DFT results

Pt5Ba [P6/mmm], (10-10) face | DFT (r2SCAN) | r2SCAN molecular adsorption energy of N2: -0.99 eV
InGaAsP [Pmm2] | hybrid DFT (HSE06) | computed minimum direct band gap: 1.15 eV
Mg26SiSe27 [Fm-3m] | DFT (r2SCAN) | net magnetization: 0.00 μ_B/atom
CdMgGe2P4 [I-4], (110) face | r2SCAN+rVV10 | γ_surf: 0.90 J m⁻²
Ca3Al3GeTaO12 [Ia-3] | hybrid DFT (HSE06) | computed minimum direct band gap: 6.01 eV | theoretical density: 4.70 g/cm3 | energy relative to competing phases: 8 meV per atom
LaB2C [R-3m] | a learned potential, on slabs that it relaxed and DFT didn't | area-weighted surface energy of the Wulff shape (MLIP-relaxed slabs, no DFT relaxation): 1.47 J m⁻² | area fraction of the dominant facet family in the Wulff shape (MLIP-relaxed slabs, no DFT relaxation): 42 % | equilibrium crystal shape (ECS) flatness (slabs relaxed by ML potential, not DFT): 1.05 | elongation of the Wulff construction from slabs optimized with a machine learning interatomic potential but not with DFT: 1 | equilibrium morphology sphericity (slabs optimised by ML potential, not by DFT): 0.95
orthorhombic lanthanum dititanate [Cmc21], (110) face | the study of adsorption in HSE06 (starting from r2SCAN's structures) | HSE06 adsorption energy of OH: 1.915 eV
Zn2Ti3N [P4132] | DFT (r2SCAN) | cell volume per atom: 13.2 Å^3/atom